Calculations on CuScSnSe3 (Cmcm) with r2SCAN shifted to the HSE06 gap yield a long-wavelength refractive index of 3.43, an ion-clamped dielectric constant of 11.8, a RI at 589 nm of 4.28, a long-wavelength Δn of 0.136, a birefringence at a wavelength of 589 nm of 0.196 and an absorption threshold for vertical transitions at α = 1 μm⁻¹ of 1.92 eV.

With r2SCAN+rVV10 shifted to the HSE06 gap, we obtain for Sn2TeAt2 (R-3m) a long-wavelength refractive index of 3.84, an ion-clamped dielectric constant of 14.7, a RI at 589 nm of 5.48, a long-wavelength Δn of 0.173, a birefringence at a wavelength of 589 nm of 1.184 and an absorption threshold for vertical transitions at α = 1 μm⁻¹ of 1.31 eV.

Calculations on Cs3TeO4F (P-43m) with r2SCAN+rVV10 shifted to the HSE06 gap yield a long-wavelength refractive index of 1.62, an ion-clamped dielectric constant of 2.61, a RI at 589 nm of 1.64, an Abbe number Vd of 44, an absorption threshold for vertical transitions at α = 1 μm⁻¹ of 5.50 eV and a computed offset of the absorption onset above the band gap of 0.41 eV.

With r2SCAN shifted to the HSE06 gap, we obtain for CaAg2(CO3)2 (R-3) a long-wavelength refractive index of 1.77, an ion-clamped dielectric constant of 3.12, a RI at 589 nm of 1.79, a long-wavelength Δn of 0.173, a birefringence at a wavelength of 589 nm of 0.187 and an Abbe number Vd of 42.